HSE06 run on Mg7S2Se3Te2 (R3m) finished: calculated electronic band gap = 2.25 eV
HSE06 run on Y2VIr3 intermetallic (R-3m) finished: calculated electronic band gap = 0.00 eV
PBEsol run on silver tantalate (AgTaO3) (C2/m), +1.6% biaxial strain parallel to (010) finished: calculated electronic band gap = 1.76 eV
HSE06 run on NbPd intermetallic (P4/mmm) finished: calculated electronic band gap = 0.00 eV
r2SCAN run on magnesium cadmium beryllium selenide (Mg2Cd2BeSe5) (Imm2) finished: calculated electronic band gap = 2.00 eV
HSE06 run on cesium auride (CsAu) (P-6m2) finished: calculated electronic band gap = 2.59 eV [measured: CsAu (CsCl type, Pm-3m): optical gap 2.6 eV (298 K)]
HSE06+D3 run on monoclinic nitrogen dioxide finished: calculated electronic band gap = 4.40 eV
HISS run on Cd2SSe (I41/amd), +1.5% biaxial strain in the (001) plane finished: calculated electronic band gap = 0.94 eV
HSE06 run on As2Ga2In5P5 (R3m), +1.5% biaxial strain parallel to (0001) finished: calculated electronic band gap = 0.84 eV
OFR2 run on BaYPt2 intermetallic (P4/mmm), lattice fixed to that of CaYPt2 finished: calculated electronic band gap = 0.00 eV
N12-SX run on ordered Cd0.5Zn0.5Ga2O4 (R3m) finished: calculated electronic band gap = 2.84 eV
HSE12s run on lanthanum gold zinc germanide (LaAuZn2Ge) (Fmm2) finished: calculated electronic band gap = 0.00 eV
HSE06 run on MnTl12 (Im-3) finished: calculated electronic band gap = 0.00 eV
HISS run on Hf2Nb2In intermetallic (I4/mmm) finished: calculated electronic band gap = 0.00 eV
HSE06 run on silver gallium tin oxide (AgGaSnO4) (I-4) finished: calculated electronic band gap = 2.23 eV
HSE06 run on Ti4NiAu (P4/mmm) finished: calculated electronic band gap = 0.00 eV
HSEsol run on CNZr4 (Cmmm), -1% biaxial strain parallel to (010) finished: calculated electronic band gap = 0.00 eV
N12 run on orthorhombic perovskite scandium aluminate finished: calculated electronic band gap = 4.59 eV
MS0 run on chalcopyrite magnesium germanium phosphide finished: calculated electronic band gap = 2.02 eV [measured: MgGeP2 (sphalerite, F-43m): band gap 2.0 eV]
WC run on BaCuGaSn2 intermetallic (I4mm), lattice fixed to that of BaPtGaSn2 finished: calculated electronic band gap = 0.00 eV
r²SCAN+rVV10 run on Pt3SSe2Te3 (P3m1) finished: calculated electronic band gap = 0.00 eV
mBJ run on ordered Cd0.5Zn0.5Te (Pmc2_1) finished: calculated electronic band gap = 2.00 eV
PBE0 run on potassium lithium zinc selenide (KLiZnSe2) (I-4m2), lattice fixed to that of KLiZnS2 finished: calculated electronic band gap = 3.93 eV
HSE06 run on AgSSb (C2/m) finished: calculated electronic band gap = 0.29 eV